Within DD-RSH-CAM, Y_Ti in anatase TiO2 (remark: a charge may not be stable; this method missed its lab check) is found to have a double donor level (2+/1+) above E_v of 1.51 eV, a double donor level (2+/1+) below E_c of 3.15 eV, a donor level (1+/0) above E_v of 1.52 eV and a donor level (1+/0) below E_c of 3.14 eV.
Within r²SCAN, Cd_Si in zinc blende GeSi in F-43m, No. 216 (ordered model, charge -2) is found to have a shortest Cd–Ge distance around Cd (×4) of 2.52 Å and a force constant k of the Cd–Ge stretch (4 nearest Ge atoms) of 6.6 eV/Å².
Within HISS, N_O in cubic Y2O3 (net spin 1 μB at charge +4 and 2 μB at charge +3, in a metastable form at charge +3) (remark: it has rearranged away from the named sites; one charge is never the lowest (negative U); this method missed its lab check) is found to have a transition level (4+/3+) above E_v of 3.44 eV and a transition level (4+/3+) below E_c of 2.99 eV.
Within r2SCAN+rVV10, the reaction O-H* + SiH2Me2 → O-SiHMe2* + H2 (first ligand exchange) on hydroxylated monoclinic HfO2(-111), with 2.3 terminal OH and 2.3 bridging OH per nm² (1.31 nm² cell) (remark: other bonds change too) is found to have a d_TS(H-H) for the new bond of 0.95 Å, a TS bond length of the new Si-O bond of 1.70 Å, a saddle-point distance R(O···H) of the bond broken in the reaction of 1.29 Å, a saddle-point distance R(Si···H) of the bond broken in the reaction of 1.86 Å and a lower limit of the transition-state imaginary vibrational frequency of 734 1/cm.
Within harmonic transition-state theory on r2SCAN+rVV10//rev-vdW-DF2, RuHF4* + H* → RuF4* + H2* on RuAl(110) (Al/Ru termination) (remark: the same calculation in rev-vdW-DF2 missed its lab check on barriers; only an estimate, as no saddle converged; the slab's lower magnetic state isn't used) is found to have a log10 of the forward reaction rate per site in s⁻¹ at unit coverages and 200 °C of 0.3, a log10 of the forward reaction rate per site in s⁻¹ at unit coverages and 300 °C of 2.6 and a log10 of the forward reaction rate per site in s⁻¹ at unit coverages and 400 °C of 4.3.
The band of the scissor of OH2 bonded to Mg (one mode per cell) at the reacting site before the step Mg-O-H* + Hf(NMe2)4 → Mg-O-Hf(NMe2)3* + HNMe2 (earlier: MgCp2 binds at O-H and loses Cp as CpH, then H2O replaces the grafted group's Cp with OH, releasing CpH) on α-cristobalite SiO2(101) with 4.9 single silanols per nm² (1.6 nm² cell) was studied in PBEsol (remark: not checked against measurements; other bonds also changed, which the equation doesn't show; rough, from few k-points), where its IR band intensity per simulation cell (sum over both field directions parallel to the surface) equals 51 km/mol.
An O atom (bonded to 2 In and 1 Ga; 2.58 Å from the defect) at an O vacancy holding two H (charge 0; as two H on metals; the missing O was bonded to 1 In, 2 Ga and 1 Zn; nearest metals Ga at 2.0 Å, Ga at 2.2 Å, In at 2.3 Å, Zn at 2.8 Å and Ga at 3.4 Å) in amorphous In-Ga-Zn-O (In:Ga:Zn = 2:3:1) was studied in r²SCAN (remark: such values missed their lab check; a learned potential made the glass), where its C_Q (e²qQ/h) of ¹⁷O equals 4.87 MHz and its EFG tensor asymmetry equals 0.49.
Within r²SCAN, an interstitial Au atom in fluorinated silicate glass (SiOF) containing 7% F (mean over cells' lowest sites) (remark: not checked against measurements; the glass is a bond-switching model; charge or spin leaves the guest in some cells; an electronic state is unsure; inside a band) is found to have a triple donor level (3+/2+) above E_v of -1.69 eV.
Within rev-vdW-DF2, *MoO2F2 → *MoOF2 + *O on Mo(110) predosed with silicon to 10.7 atoms nm⁻² (1.12 nm² cell) (remark: this method missed its lab check on clean surfaces' barriers; the surface itself rearranges; an adsorbed state may be short-lived; the barrier may be too high, as the path starts above the reactants' lowest state) is found to have a transition-state energy relative to the adsorbed reactant of 1.12 eV.
one S atom on free-standing monolayer 1H-MoS2 with O in place of one S of the upper face (at a site where it displaces an atom of the sheet) was studied in r2SCAN+rVV10 (remark: bonds of the sheet break open), where its signed height above the sheet's mid-plane equals 1.46 Å, its in-plane offset d_∥ relative to the defect center equals 0.00 Å, its closest S···O contact distance between guest and sheet equals 1.47 Å and its closest S···Mo contact distance between guest and sheet equals 2.38 Å.
the reaction RhCp(CO)2* + O* → Rh(CO)2* + cyclo[CH(O)CHCHCHCH]* on Rh(211) precovered with 7.9 O per nm² (1.78 nm² cell) was studied in harmonic transition-state theory on rev-vdW-DF2 (remark: this method missed its lab check on clean surfaces' barriers; the layer rearranges into a higher form than its reference, and a lower one may exist; an adsorbate's ring lies on the surface, and has nearly left its metal; may be too fast, as any rise to the separated fragments isn't counted), where its log10 of the forward reaction rate per site in s⁻¹ at unit coverages and 200 °C equals -2.2, its log10 of the forward reaction rate per site in s⁻¹ at unit coverages and 300 °C equals 0.5 and its log10 of the forward reaction rate per site in s⁻¹ at unit coverages and 400 °C equals 2.4.
An O atom (bonded to 1 In and 2 Ga; 3.47 Å from the defect) at an O vacancy with one H 4.2 Å away (charge -1; as H on metal; the missing O was bonded to 2 In and 1 Zn; the metals nearest to the vacant site are In at 1.6 Å, In at 1.8 Å, Zn at 2.2 Å, Zn at 2.6 Å and In at 3.4 Å) in amorphous InGaZnO4 of low density (5.24 g/cm³) was studied in r²SCAN (remark: not checked against measurements; a learned potential made the glass; metals trap two of the electrons, and in HSE06 such forms are almost never as stable as charge +1; without the cell's charged background, about 0.2 eV higher per unit of positive charge; with the core hole its sign may differ), where its initial-state oxygen 1s core-electron binding energy minus its mean value in the film without defects equals 0.12 eV and its defect-induced initial-state shift in the O 1s binding energy of the same atom equals 0.06 eV.
Within r2SCAN+rVV10, Pd5 cluster adsorbed on monolayer MoTe2 (lowest flat-lying form) is found to have a minimum Pd–Pd distance within the cluster of 2.67 Å, a minimum distance to surface Te atoms of 2.54 Å, a Σq_Bader over the cluster atoms of -0.75 e, a total Hirshfeld spin moment of the cluster of 0.0 Bohr magnetons and an adhesion energy relative to the free cluster frozen in its supported geometry (positive = bound) of 8.06 eV.
Within binary-encounter-Bethe (BEB) theory on G0W0 levels//ωB97X-D3(BJ), gaseous TaCl4(acac) (name: (acetylacetonato)tetrachlorotantalum) (remark: not checked against measurements) is found to have a peak electron-impact total ionization cross section (TICS) of 33.5 Å² and an incident electron energy at maximum ionization cross section of 74 eV.
Within r²SCAN, an O atom (bonded to 2 Ga and 1 Zn; 2.80 Å from the defect) at an O vacancy (charge +2; the missing O was bonded to 2 Ga and 1 Zn; nearest metals Ga at 2.0 Å, Ga at 2.1 Å, Zn at 2.5 Å, Ga at 3.3 Å and Ga at 3.4 Å) in amorphous Ga-Zn oxide (Ga:Zn = 1:1) (remark: such values missed their lab check; a learned potential made the glass) is found to have a C_Q (e²qQ/h) of ¹⁷O of 4.39 MHz and an EFG tensor asymmetry of 0.31.
Within HSE06, Mg_B in c-BN (charge +1, spin 1, about C3v symmetry, nucleus: N with 4 B at 1.55 to 1.57 Å, 2.37 Å from the atom with the most spin, mean of 6 alike) (remark: probably depends on the cell's size) is found to have a ¹⁴N Fermi contact hyperfine constant of 1.82 MHz, a ¹⁴N anisotropic hyperfine constant b (A∥ = a + 2b) of 1.81 MHz, a ¹⁴N nuclear quadrupole coupling constant of 0.39 MHz, an asymmetry parameter of the electric-field-gradient (EFG) tensor of 0.06, a N↑ − N↓ in the atom's Voronoi cell of 0.058 electrons and a PAW-sphere s spin population of the atom of 0.002 electrons.